Calculated properties

1. CaAu(010) [No. 63], terminated by Ca over Au: r²SCAN outer atoms move out from slab middle (Ca) -0.06 Å
2. CoTa2O6 [P42/mnm], (100) surface, ending in 3 O over CoTa2: r2SCAN+U outer atoms move out from slab middle (O) 0.08 Å
3. hcp Re [P63/mmc], (10-10) surface, ending in Re over Re: r²SCAN outer atoms move out from slab middle (Re) -0.13 Å
4. HfNb5C4(100) [No. 12], terminated by Nb2C over HfNbC2: r²SCAN outer atoms move out from slab middle (Nb) -0.10 Å, outer atoms move out from slab middle (C) 0.07 Å